First-principles data

compound; space group; system; theory; remark; result
MoOCl3; P21/c; neutral Cl vacancy (site 2 of 3), 40-atom cell; HLE17; doubtful; "net spin moment of the cell 6.985 μB; largest spin moment on one atom 1.393 μB"
YAgSSe; R-3m; -; DFT-HSE06; -; volume 23.3 Å³/atom
Sc4Pd2AuGa; R-3m; -; r2SCAN+SOC; -; density of states within about 0.2 eV of the Fermi level 0.594 states/eV per atom
HgGa4As4S; R3m; -; HSEsol; -; calculated smallest direct gap 0.988 eV
AlP; P42/mnm; (001) surface, 15.6 Å film; TASK; -; ionization energy 5.90 eV
SrCrF5; C2/c; O substituting for F (site 3 of 3), 1 in 20; r2SCAN+rVV10; -; substitution energy 2.84 eV
Mg3RhAl3Si2; P31m; neutral interstitial B atom, 54-atom cell; DFT-HSE06; -; density of states within about 0.4 eV of the Fermi level 0.260 states/eV per atom
Li2S; Pnma; (010) face, 5.6 Å film; rVV10; doubtful: it includes the strain energy of another functional's geometry; surface energy 0.71 J/m2
Hf2Ge; I4/mcm; -; SevenNet-l3i5 (machine-learned potential); -; volume 19.4 Å³/atom
ScSe; P63/mmc; neutral Se vacancy (site 2 of 2), 32-atom cell; HISS; -; density of states within about 0.4 eV of the Fermi level 0.362 states/eV per atom
Nb3Ru; Cmcm; (110) face, 10.4 Å film; DFT-r2SCAN; -; surface energy 2.96 J/m2
PtAgBi2; P-3m1; (10-10) face, 7.7 Å film; DFT-r2SCAN; -; density of states within about 0.2 eV of the Fermi level 0.398 states/eV per atom
TiMo3; Cmmm; (010) face, 9.0 Å film; DFT-PBEsol; -; work function 4.66 eV
Hf3Zr2TiAg6; Cmm2; -; PET-OMat-S (machine-learned potential); -; bulk modulus 107 GPa
Ba2FeTaO6; Fm-3m; neutral Fe vacancy, 40-atom cell; DFT-r2SCAN; not the ground state; "mean outward shift of the defect site's first shell of neighbours 0.103 Å; largest shift of a host atom 0.103 Å"
Y6GaTe5; C2/m; (010) surface, 19.2 Å film; MS1; -; density of states within about 0.2 eV of the Fermi level 0.508 states/eV per atom
ordered Cd0.125Zn0.875O; Pmm2; F on the O site (site 1 of 5), 1 in 16; v2-sregTM; -; "calculated widest gap near the Fermi level 0.217 eV; calculated gap between filled and empty levels 0.000 eV"
MnFe3Co; Imm2; -; DFT-PBEsol; doubtful; "lattice constant a 2.412 Å; lattice constant b 3.485 Å; lattice constant c 12.09 Å; density 9.191 g/cm³; mean distance to the nearest neighbour 2.409 Å; shortest distance between two atoms 2.403 Å"
D019 Ni3In; -; (10-10) face, 4.6 Å film; BEEF-vdW; -; work function 4.60 eV
ordered In0.8Ga0.2P0.8As0.2; I-4m2; (100) face, 6.2 Å film; vdW-DF2; -; electron affinity 4.93 eV
CuAl8; I4/mmm; -; EAM (force field); -; lowest optical phonon at the zone centre (negative if imaginary) 150.4 cm⁻¹
MoPt6Pd; P4/mmm; Cu on the Pt site (next to 4 Pd and 8 Pt), 1 in 24; DFT-HSE06; -; substitution energy 0.15 eV
TaWMo2; P4/mmm; (110) face, 6.7 Å film; EAM (force field); -; surface energy 2.26 J/m2
PdGaF6; P-1; (010) face, 11.2 Å film; DFT-PBEsol; -; work function 8.80 eV